Q: What does DFT-PBE give for rocksalt gallium(III) phosphide in Fm-3m?
A: The ΔEf is -0.01 eV per atom.
Measurements on GaP (cubic, F-43m) find a formation enthalpy of -102 kJ/mol.